At the PET-OMat-S (machine-learned potential) level, Cu3Al [Pmmn] (-0.5% biaxial strain in the (010) plane) shows a strain energy of 0.384 meV/atom and a mean biaxial stress (tension positive) of -0.961 GPa.
According to rigid-ion Morse (force field), MgScAlO4 [R3m] (-0.8% uniaxial strain along [11-20]) has a strain energy of 0.365 meV/atom and a σ (uniaxial, tension positive) of -1.401 GPa.
According to rigid-ion Morse (force field), orthorhombic Ba2SnTiO6 (barium tin titanium oxide) [Amm2, no. 38] ((001)-plane biaxial strain: +1%, cell clamped out of plane) (remark: doubtful) has a strain energy of 3.153 meV/atom and a mean biaxial stress (tension positive) of 3.653 GPa.
At the vdW-DF-C09 level, WMoS2Se2 [P3m1] (+0.75% biaxial strain in the (0001) plane) (remark: doubtful: it includes the strain energy of another functional's geometry) shows a strain energy of -0.411 meV/atom.